Simulation summary

Q: What does r²SCAN give for YMg5 (P4/mmm)?
A: The energy of formation is -0.04 eV per atom.

Task: estimate the r²SCAN result for CoRuGa2 (P4/mmm).
Answer: energy of formation -0.26 eV per atom

Q: What does r²SCAN give for Sc₈Ga₂Si (C2/m, #12)?
A: The energy of formation is -0.41 eV per atom.

Q: What does r²SCAN give for HfCu₂Ga₂ (I4/mmm, #139)?
A: The energy of formation is -0.26 eV per atom.

Task: estimate the r²SCAN+rVV10 result for Ba3Al2Te6 (C2/c).
Answer: energy of formation -1.42 eV per atom

Q: What does r²SCAN give for Sc₆Co₅Pd (Cmmm, #65)?
A: The energy of formation is -0.41 eV per atom.

Task: estimate the r²SCAN result for BaCo₂Ga₉ (P6/mmm, #191).
Answer: energy of formation -0.34 eV per atom

Task: estimate the r²SCAN result for Ca₈MgCu₂ (C2/m, #12).
Answer: energy of formation 0.00 eV per atom

Q: What does r²SCAN+rVV10 give for RbNdSe₄ (P4/nbm, #125)?
A: The energy of formation is -1.38 eV per atom.

Q: What does r²SCAN give for Ag₆TcF₁₂ (R3̄, #148)?
A: The energy of formation is -1.58 eV per atom.

Task: estimate the r²SCAN result for Rb₃Ca(PO₄)₂ (C2/m, #12).
Answer: energy of formation -2.53 eV per atom

Task: estimate the r²SCAN result for W₇Mn (R3̄m, #166).
Answer: energy of formation 0.08 eV per atom

Task: estimate the r²SCAN result for ZnAl₂S₄ (I4̄, #82).
Answer: energy of formation -1.20 eV per atom

Task: estimate the r²SCAN+rVV10 result for SrInAlS₄ (Cmcm, #63).
Answer: energy of formation -1.41 eV per atom

Task: estimate the r²SCAN result for Ba₂AgPuO₆ (I4/m, #87).
Answer: energy of formation -2.50 eV per atom

Q: What does r²SCAN give for LaIn2Ge (P4/mmm)?
A: The energy of formation is -0.54 eV per atom.

Task: estimate the r²SCAN+U+rVV10 result for TlCuCoCl₄ (I4̄, #82).
Answer: energy of formation -0.89 eV per atom

Q: What does r²SCAN give for Sr3In8Ge3 (Immm)?
A: The energy of formation is -0.32 eV per atom.

Task: estimate the r²SCAN+rVV10 result for RbReCl₄ (Cmcm, #63).
Answer: energy of formation -1.41 eV per atom

Q: What does r²SCAN give for Li₃Ce₃MnSe₈ (R3̄m, #166)?
A: The energy of formation is -1.64 eV per atom.

Q: What does r²SCAN give for ThB₄ (P4/mbm, #127)?
A: The energy of formation is -0.65 eV per atom.
Experiment gives it a formation enthalpy of -0.452 eV/atom.

Q: What does r²SCAN give for Mg2AgGa5 (I4/mmm)?
A: The energy of formation is 0.02 eV per atom.

Task: estimate the r²SCAN+U result for CuMgCoF₆ (C2/c, #15).
Answer: energy of formation -2.63 eV per atom

Task: estimate the r²SCAN result for Ti₄ZnC₂ (Cmcm, #63).
Answer: energy of formation -0.68 eV per atom

Task: estimate the r²SCAN+rVV10 result for Al₂BiSb (I4̄2d, #122).
Answer: energy of formation -0.10 eV per atom

Task: estimate the r²SCAN result for Sr3Au3Ga (C2/m).
Answer: energy of formation -0.75 eV per atom

Q: What does r²SCAN give for Ru₂AlP (Cmcm, #63)?
A: The energy of formation is -0.67 eV per atom.

Q: What does r²SCAN+rVV10 give for K₂PmHoTe₄ (P2/m, #10)?
A: The energy of formation is -1.66 eV per atom.

Task: estimate the r²SCAN result for MoNi₂Si₃ (Pmc2₁, #26).
Answer: energy of formation -0.45 eV per atom

Q: What does r²SCAN+rVV10 give for C₁₃H₁₆N₄PtS₄ (P1̄, #2)?
A: The energy of formation is -0.02 eV per atom.

Task: estimate the r²SCAN result for Cs2Cu2Si8O19 (P21/m).
Answer: energy of formation -2.66 eV per atom

Q: What does r²SCAN give for CuAg₃Zn₁₂ (P4/mmm, #123)?
A: The energy of formation is -0.01 eV per atom.